DFT results

With DFT-r2SCAN, we obtain for a (0001)-oriented shandite-type Pd3Tl2S2 surface (outermost layer half a layer of Tl, subsurface S) a workfunction of 4.6 eV.
Calculations on aluminum at the magnesium position in olivine-type Mg2SiSe4 (site 4a at 0 0 0, in the growth that favours it most) with r2SCAN with HSE06 band edges (remark: further charges may be stable) yield a defect formation enthalpy with the Fermi energy at midgap of 0.57 eV.
With r2SCAN with HSE06 band edges, we obtain for terbium at the lanthanum position in rhombohedral LaOF (remark: further charges may be stable; 4f levels left out) a (+1/0) CTL above the VBM of 0.81 eV, a (+1/0) CTL below the CBM of 5.05 eV, a (0/-1) CTL above the VBM of 5.21 eV and a (0/-1) CTL below the CBM of 0.64 eV.
With DFT-HSE06, we obtain for beryllium at the aluminum position in sapphire (Al2O3) an emission bandwidth at room temperature for electron capture by a center of charge 0 of 0.83 eV.